Computed values

rSCAN run on ordered W0.5Mo0.5S2, neutral Mo-site vacancy in a sheet, 24-site supercell finished: valence band maximum below the vacuum level = 5.96 eV
DFT-PBEsol run on CoSb2O3Br2, isolated sheet (remark: not the ground state) finished: valence band maximum below the vacuum level = 4.92 eV
DFT-r2SCAN run on hexagonal FrLuS2 (P63/mmc), (11-20)-oriented surface, film thickness 7.9 Å finished: valence band maximum below the vacuum level = 4.28 eV
rev-vdW-DF2 run on Mg2Nb2O7 (C2/m), (010) surface, 13.1 Å film finished: valence band maximum below the vacuum level = 7.23 eV
PBEsol+D3(BJ) run on rhombohedral CdCl2 (R-3m), isolated sheet, thickness of 2 layers finished: valence band maximum below the vacuum level = 8.06 eV
HISS run on hexagonal PbTe (P63/mmc), (11-20)-oriented surface, film thickness 9.0 Å finished: valence band maximum below the vacuum level = 4.97 eV [observed: PbTe (Fm-3m): ionisation energy 5 eV (sum of gap and electron affinity)]
DFT-r2SCAN run on SrMgGe (Pnma), (001) surface, 16.9 Å film finished: valence band maximum below the vacuum level = 2.23 eV
DFT-r2SCAN run on trigonal YCuS2 (P3m1), (11-20)-oriented surface, film thickness 7.7 Å finished: valence band maximum below the vacuum level = 4.58 eV
DFT-PBEsol run on monoclinic Hg3S2Te (Cc), (010)-oriented surface, film thickness 19.4 Å finished: valence band maximum below the vacuum level = 5.19 eV
vdW-DF2 run on tetragonal Cu2O (P43212), (101)-oriented surface, film thickness 10.5 Å (remark: doubtful: the cells may differ in a second way, such as a distortion that only some of them made, so their differences needn't come from the stated change) finished: valence band maximum below the vacuum level = 5.40 eV [observed: Cu2O (Pn-3m): ionisation energy 5.15 eV (photoemission threshold)]
DFT-HSE06 run on tetragonal NaMg2AlS4 (I-42m), (100)-oriented surface, film thickness 9.0 Å finished: valence band maximum below the vacuum level = 6.63 eV
r²SCAN+rVV10 run on Na2TlPS4 (I-42m), (100) surface, 7.0 Å film finished: valence band maximum below the vacuum level = 6.04 eV